Computed values

Calculations on Sn2S3Te [Pmn21] with rev-vdW-DF2 yield an E_f of -0.3 eV/atom.

With PBEsol, we obtain for Ba3SrCd2S6 [Cm] (remark: doubtful) a directionally averaged hole effective mass (harmonic mean) of 0.640 m0.

With PBEsol, we obtain for TaSc2Ru3 [P4/mmm] an average volume per atom of 16 Å³/atom.

With HSE06, we obtain for Pb2Sn2Te3Se [Cm] a calculated band gap Eg of 0.7 eV.

Calculations on LuScTe2BrCl [Pmm2] (biaxially strained by +1.5% in the (001) plane) with LDA yield a strain energy Es of 3.797 meV/atom and an average in-plane stress (tensile positive) of 1.520 GPa.

Calculations on SrMg2H6 [P-31m] with PET-MAD-S 1.6 (machine-learned potential) yield a K0 of 40 GPa.

Calculations on CoPt2Ni [P2/m] (+2.4% biaxial strain parallel to (001), zero out-of-plane strain) with PBEsol (remark: without LO-TO splitting) yield a maximum zone-center phonon frequency (no LO-TO splitting) of 227 cm^-1.

Calculations on LiCuGa2Se4 [I-4] (+0.75% uniaxial deformation along [110]) with vdW-DF yield a strain energy Es of 0.211 meV/atom and a uniaxial normal stress (compression negative) of 0.367 GPa.

With HSE06, we obtain for Sr3In4O9 [R3] a mass per unit volume of 6.149 g/cm3, a ⟨dNN⟩ of 2.206 Å, a cell length a of 5.777 Å, a unit-cell parameter c of 24.28 Å and a ⟨d⟩ from the In site to its 6 NNs of 2.194 Å.

Calculations on HfNbSi2C4 [P3m1] (-2.25% biaxial strain in the (0001) plane) with r2SCAN yield a DOS within ~0.2 eV of EF of 0.376 states/eV per atom, a strain energy Es of 15.17 meV/atom and an average in-plane stress (tensile positive) of -8.822 GPa.

With PET-OMat-S (machine-learned potential), we obtain for BaN6 [P21/m] an E_f of -0.3 eV/atom. Experiment gives it a formation enthalpy of -22.3 kJ/mol (monoclinic, 298 K).

With PBEsol, we obtain for NaLi2AsBr6 [R-3] a directionally averaged hole effective mass (harmonic mean) of 2.324 m0, a G_Hill of 8.86 GPa, a Young's modulus (Voigt–Reuss–Hill average) of 22.14 GPa, an elastic stiffness coefficient c11 of 38.84 GPa and an elastic stiffness coefficient c12 of 11.55 GPa.